Computed values

HSEsol gives an Ir atom occupying a Pt lattice site in L12 MnPt₃ (16.7% Ir doping) an average DOS within approximately ±0.4 eV of the Fermi level of 0.514 states/eV per atom, a degree of spin polarisation around E_F of 18.09 %, a net spin magnetic moment per cell of 9.053 Bohr magnetons and a maximum site-projected spin moment of 4.245 Bohr magnetons.
r2SCAN meta-GGA gives a Hf atom occupying a Nb lattice site (next to 1 C and 5 N) in tetragonal C1 N1 Nb1 Zr1 (space group #99) (12.5% Hf doping) a lattice constant a of 3.216 angstrom, a lattice constant c of 18.28 angstrom, an average of the 6 shortest interatomic distances from the doping site of 2.264 angstrom and a volume change per atom of 0.532 %.
DFT (PBEsol) gives trigonal K1 O6 Ru1 Te1 (112̄0) (space group #149) (7.8 Å slab) (remark: not the ground state; doubtful) a vacuum work function of 5.8 eV.
r2SCAN meta-GGA predicts that a neutral Al vacancy (next to 8 Al, 1 Mo, 1 Ti and 2 W) in orthorhombic TiWMoAl₉ intermetallic (space group #42) (36-atom simulation cell) has an average DOS within approximately ±0.4 eV of the Fermi level of 0.238 states/eV per atom.
r2SCAN+SOC gives monoclinic Al1 B1 Bi2 Ga4 N4 (space group #8) an average DOS within approximately ±0.4 eV of the Fermi level of 0.207 states/eV per atom.
r2SCAN+SOC gives tetragonal V₂MoPd intermetallic (space group #123) an average DOS within approximately ±0.2 eV of the Fermi level of 1.127 states/eV per atom and a mean Fermi velocity ⟨v_F⟩ of 2.837 10⁵ m/s.
DFT-LDA gives the (100) surface of tetragonal Sc₂Zn intermetallic (space group #139) (6.5 Å slab) a vacuum work function of 2.6 eV.
HISS gives hexagonal Cu4 O7 P1 Sc4 (space group #187) (middle one of the dopant pairs) a calculated widest band gap in the vicinity of the Fermi level of 1.878 eV, a calculated electronic gap between occupied and empty levels of 0.637 eV, a net spin magnetic moment per cell of 2 Bohr magnetons and a maximum site-projected spin moment of 0.300 Bohr magnetons.
rVV10 predicts that the (100) surface of Ag3PSe4 (space group Pmn21) (11.8 Å film) has an electron affinity χ of 4.5 eV.
r2SCAN meta-GGA gives a Pd atom occupying a Pt lattice site (site 2 of 2) in tetragonal IrPt₄Ni₅ intermetallic (space group #123) (6.25% Pd doping) an average DOS within approximately ±0.4 eV of the Fermi level of 1.130 states/eV per atom, a degree of spin polarisation around E_F of -33.05 %, a net spin magnetic moment per cell of 22.71 Bohr magnetons and a maximum site-projected spin moment of 0.924 Bohr magnetons.
HSE12s predicts that NbSe2Cl2 (space group P-1) has a calculated band gap of 1.9 eV.
r2SCAN+rVV10 gives rhombohedral Sr₂NiCu intermetallic (space group #160) a volume of 29 Å³/atom.